DFT results

Crystal, Symmetry, Case, Method, Result
SnGeSe4, C2/m, +0.75% biaxial strain in the (100) plane, r²SCAN+D3(BJ), largest Se–ligand distance in the first coordination shell 2.704 angstrom; perpendicular strain ε⊥ along the (100) normal -0.671 %
NaY2AgSe4, P2/m, -2% uniaxial strain along [010], HSE06, largest Se–ligand distance in the first coordination shell 3.009 angstrom; mean ε_trans 0.599 %